{"formula": "TaHfF6", "sg": "Fm-3m", "case": "in the unit cell of HfVF6", "xc": "r2SCAN meta-GGA", "remark": "doubtful: a missing or small moment may come from starting with too little spin, or none", "average distance from each atom to its closest neighbor [Å]": 2.010, "average of the 6 shortest interatomic distances from the Ta site [Å]": 2.049}